Calculated properties

According to GGA-PBE, Li substituting for Ni (site 2 of 3) in Ni3CuAl4 (P4/mmm) (1 in 12) (remark: doubtful: it includes the strain energy of another functional's geometry) has an energy of substitution of 1.1 eV.

At the GGA-PBE level, the point defect Pb_Bi in AsBiNi₂ (P6̄m2) (1 in 8) (remark: doubtful: it includes the strain energy of another functional's geometry) shows an energy of substitution of 0.1 eV.

At the r²SCAN level, Ga substituting for Cd (site 2 of 2) in Mg2CdZnO4 (Cm) (1 in 4) (remark: doubtful) shows an energy of substitution of -0.2 eV.

According to PET-OMAD-S (machine-learned potential), the point defect Bi_Mg (site 1 of 2) in ordered Mg₀.₆Zn₀.₄O (I4/mmm) (1 in 15) has an energy of substitution of 6.5 eV.

According to r²SCAN, the point defect Cl_S (site 2 of 4) in BeS₄Zn₃ (P3m1) (1 in 16) (remark: doubtful: the cell, or its vacuum, may be too small for this result) has an energy of substitution of 1.7 eV.

According to SevenNet-0 (machine-learned potential), the point defect Pd_Pt in Pt₂Si₃ (P6₃/mmc) (1 in 12) has an energy of substitution of 0.4 eV.

At the GGA-PBEsol level, the point defect Cd_Pb in PbPd₆Zn (P4/mmm) (1 in 4) shows an energy of substitution of 0.2 eV.

According to PBE+D3(BJ), Sb substituting for Se (site 1 of 4) in In6Ga6TeS2Se9 (P31m) (1 in 9) has an energy of substitution of 2.1 eV.